DFT-r2SCAN run on LuCrOS2 (C2/m) finished: hole eff. mass (b direction) = 0.23 m_0, hole effective mass at 3° from the normal to the bc plane = 0.35 m_0, hole effective mass at 3° from the c axis = 6.4 m_0
DFT-r2SCAN run on rhombohedral Ag2BaCa2In2 (R-3m, no. 166) finished: absolute value of the nuclear quadrupole coupling constant of calcium = 0.428 MHz, highest nuclear quadrupole resonance frequency of calcium = 0.092 MHz, main component Vzz of the EFG tensor at Ag = 9.25 ×10²¹ V/m², ηQ(Ag) = 0.00, main component Vzz of the EFG tensor at In = -1.02 ×10²¹ V/m², ηQ(In) = 0.00
r2SCAN+U shifted to the HSE06 gap run on orthorhombic CuMg14NiO16 (Pmmm, no. 47) finished: long-wavelength refractive index = 1.79, optical dielectric constant = 3.21, 589 nm refractive index = 1.88, zero-frequency electronic birefringence Δn(0) = 0.186, Δn at 589 nm = 0.348, direct absorption onset at α = 1 μm⁻¹ = 2.72 eV
DFT-HSE06 run on orthorhombic FP3Sr6 (Cmc21, no. 36) finished: calculated E_gap = 0.00 eV
DFT-r2SCAN run on MgZr2Rh (P4mm) finished: shortest Zr–Rh bond length = 2.75 Å, shortest Mg–Rh bond length = 2.79 Å, Zr–Zr nearest-neighbor distance = 3.12 Å
DFT-r2SCAN run on tetragonal IrPdRh6 (P4/mmm, no. 123) finished: D(EF) with spin-orbit interaction = 1.12 per eV per atom
DFT-r2SCAN run on tetragonal CuPd4Sb3Y2 (P-4m2, no. 115) finished: spectral extent of optical hyperbolicity = 0.00 eV, interband ε2 averaged over 800–2500 nm = 34
r2SCAN+U run on orthorhombic Br5K2U (Pnma, no. 62) finished: mean atomic volume = 32.9 Å³/atom
DFT-r2SCAN run on Mg2Ni3Sn3 (P63/mcm) finished: density of states at the Fermi level = 0.40 per eV per atom
r2SCAN+rVV10 shifted to the HSE06 gap run on K4N2Br3 (C2/c) finished: long-wavelength refractive index = 1.59, optical dielectric constant = 2.52, 589 nm refractive index = 1.58, zero-frequency electronic birefringence Δn(0) = 0.028, Δn at 589 nm = 0.063, direct absorption onset at α = 1 μm⁻¹ = 2.03 eV
DFT-r2SCAN run on tetragonal AgGa2Ti (P4/mmm, no. 123) finished: bulk modulus B = 117 GPa
r2SCAN shifted to the HSE06 gap run on K3NdV2O8 (P21/m) (remark: 4f levels left out) finished: direct absorption onset at α = 1 μm⁻¹ = 5.27 eV, calculated energy difference ΔE (absorption onset minus band gap) = 0.03 eV, direct absorption onset at α = 10 μm⁻¹ = 5.47 eV, α_dir(589 nm) = 0.00 per μm, η_max of an ideal 0.5 μm thick solar cell (direct transitions only) = 0.0 %